Calculated properties

CoAl (Pm-3m, cubic), freestanding 1.22 nm (111) film, 15 atomic layers, both faces Al-terminated, 300 K, current along [10-1] | RPBE on rescaled PBEsol geometries (remark: not checked against measurements) | ballistic conductance per unit width 7.98 G₀/nm | ballistic conductance per unit cross-sectional area 0.497 ×10¹⁵ S/m² | ballistic conductance per area normalized to the bulk value 1.19 | conductivity relative to bulk at the same constant relaxation time 0.969
NiAl (Pm-3m, cubic), freestanding 1.42 nm (110) film, 7 atomic layers, 300 K, current along [001] | r2SCAN meta-GGA (remark: not checked against measurements) | ballistic conductance per unit width 17.8 G₀/nm | ballistic conductance per unit cross-sectional area 0.973 ×10¹⁵ S/m² | ballistic conductance per area normalized to the bulk value 0.985 | conductivity relative to bulk at the same constant relaxation time 0.793